GFN1-xTB (tight binding) gives ordered Sn<sub>0.3</sub>Ge<sub>0.3</sub>Si<sub>0.4</sub> (space group Cm, #8) a mean atomic volume of 25.6 Å³ per atom.

PW91 gives CuZnY<sub>2</sub> (space group Fm-3m, #225) a mean atomic volume of 21.9 Å³ per atom.